Within rSCAN, a (110)-oriented surface of Ta-V-Ru compound TaVRu2 [P4/mmm] (4.1 Å thick) is found to have an electron work function of 4.62 eV.
The (100) surface of CaMnFeAs2 [I-4m2] (3.8 Å film) was studied in DFT-PBEsol (remark: doubtful), where its extent of the slab's atomic coordinates along the surface normal equals 4.019 Å and its shortest interatomic distance equals 2.274 Å.
A (100)-oriented surface of LiFeP (lithium iron phosphide) [P4/nmm] (7.3 Å thick) was studied in PET-OMat-S (machine-learned potential), where its surface energy σ equals 1.51 J m-2.
Within PET-OMAD-S (machine-learned potential), Sn3SiS8 [C2] is found to have a G_Hill of 8.32 GPa, an E_VRH of 20.95 GPa, an ω_max(Γ) of the simulation cell of 529.6 cm-1, a SnS2–SiS2 mixing energy (I-42d endmembers as reference) of -5.330 meV atom⁻¹, a Poisson's ratio (Voigt–Reuss–Hill average) of 0.259 and a polycrystalline longitudinal sound velocity of 2.756 km s⁻¹.
Within DFT-PBEsol, MnCoS2 (manganese cobalt sulfide) [P-3m1] is found to have a lowest optical phonon frequency at Γ (imaginary shown as negative) of 127.4 cm-1.
Within DFT-PBEsol, a 2D sheet of Si3H (Cl-terminated in place of the outermost H) is found to have an EA of 4.85 eV.
Within DFT-PBEsol, a (001)-oriented surface of rock-salt ThSb (12.6 Å thick) is found to have an electron work function of 3.61 eV.
TaNb2C3 [P-3m1] was studied in DFT-PBEsol, where its lattice parameter a equals 3.144 Å, its unit cell dimension c equals 7.705 Å, its crystal density equals 10.14 g/cc, its average nearest-neighbor distance equals 2.217 Å and its shortest interatomic distance equals 2.216 Å.
A (001) film of VO2 (about 7 Å thick, with Ti for the outermost V) was studied in DFT (LDA), where its electron work function equals 4.25 eV.
CsRbSnCl6 (cesium rubidium tin chloride) [F-43m] was studied in DFT-PBEsol, where its average electronic part of the relative permittivity equals 2.968, its long-wavelength refractive index n_∞ averaged over polarisation directions equals 1.723 and its birefringence Δn (n_e − n_o) equals 0.000.
A (10-10)-oriented surface of LiGaS2 (lithium gallium sulfide) [P-3m1] (9.2 Å thick) was studied in HSE06@PBE, where its ionization energy equals 6.83 eV.
A (10-10)-oriented surface of CsNiCl3-type CsCdBr3 (20.5 Å thick) was studied in TPSS (remark: doubtful: it includes the strain energy of another functional's geometry), where its surface energy σ equals 0.05 J m-2.